Computed values

Compound	Space group	System	Functional	Result
orthorhombic MgIrSn2	Cmcm	-1.5% [001] uniaxial strain	DFT (PBEsol)	cell volume per atom 20.1 Å^3/atom
tetragonal In2AlSe4	I-4	(001) plane strained biaxially by +0.75%	PET-OMat-S (machine-learned potential)	energy difference ΔE with respect to the unstrained lattice 0.320 meV per atom; half-trace of the in-plane stress tensor (compression negative) 0.215 GPa
orthorhombic TiSi3C4	Amm2	-	DFT (PBEsol)	bulk modulus B_0 203 GPa
tetragonal Mo3Fe2	P4/mmm	-	DFT (PBEsol)	ρ 9.793 g/cm^3; average distance from each atom to its closest neighbor 2.591 Å; lattice parameter along the a axis 3.049 Å; unit-cell edge length c 14.58 Å; Fe-site bond length averaged over the 8 nearest neighbours 2.587 Å
triclinic Al5GaN5As	P1	(001) plane strained biaxially by -1.2%	DFT (r2SCAN)	electron effective mass m* 0.27 m_0
orthorhombic Pt4Co2PdNi	Amm2	-	PBEsol+DMFT	largest screened d-shell local moment in the paramagnetic phase 1.527 Bohr magnetons; largest equal-time local magnetic moment of any d shell 1.896 Bohr magnetons; quasiparticle mass renormalization 2.665
cubic Ba2MnWO6 (barium manganese tungstate)	Fm-3m	pressurized to 10 GPa	SCAN	net magnetic moment μ 0.50 μB/atom
orthorhombic YBO2Se	Cmc21	-1.2% [010] uniaxial strain	DFT (PBEsol)	energy difference ΔE with respect to the unstrained lattice 0.643 meV per atom; uniaxial stress (tension positive) -0.747 GPa